Simulation summary

Formula & Case & Functional & Remark & Result \\
\hline
elementary step (CH3)2NNH2* → CH3N(CH2)NH2* + H* on O-covered Mo(110) with 10.7 preadsorbed O atoms per nm² & 1.12 nm² of surface per periodic cell & RPBE//rev-vdW-DF2 & the layer rearranges into a higher form than its reference, and a lower one may exist; the layer has a lower arrangement that the search missed; the barrier may be too high, as the path starts above the reactants' lowest state & activation barrier from the adsorbed reactant 1.94 eV \\
HfO2(-111) (monoclinic, clean surface) & band of the skeletal bend at N bonded to two C and Hf (mixed with the Hf-N stretch of N bonded to two C and Hf; rock of CH3 bonded to N; the higher in wavenumber of 2 such; one mode per cell) at the reacting site after the step SiMe2(NMe2)2 → SiMe2(NMe2)* + NMe2*, cell covering 1.3 square nanometres & PBEsol & not checked against measurements; the product may have lower forms & infrared intensity (per cell, field normal to the surface) 13 km/mol \\
Ti(CH3)Cl3* + H* → TiCl3* + CH4* over Si/Ti-terminated C54-TiSi2(131), axes labelled so that a < b < c & - & harmonic transition-state theory on r2SCAN+rVV10//rev-vdW-DF2 & the same calculation in rev-vdW-DF2 missed its lab check on barriers & log10 of the forward rate constant in s⁻¹ (200 °C, per site at unit coverages) 5.0; log10 of the forward rate constant in s⁻¹ (300 °C, per site at unit coverages) 6.5; log10 of the forward rate constant in s⁻¹ (400 °C, per site at unit coverages) 7.5; log10 of the backward rate constant in s⁻¹ (300 °C, per site at unit coverages) -6.5 \\
α-cristobalite SiO2(101) with 4.9 single silanols per nm² & adsorbed product of the step O-SiH(NMe2)2* + O3 → O-Si(NMe2)2(OOOH)* (earlier: SiH(NMe2)3 binds at O-H and loses NMe2 as HNMe2), coverage 0.61 per nm² & r2SCAN on r2SCAN+rVV10 geometries & the product may have lower forms & shift of the vacuum level by the adsorbate (relative to the adsorbate-free surface) -0.39 eV \\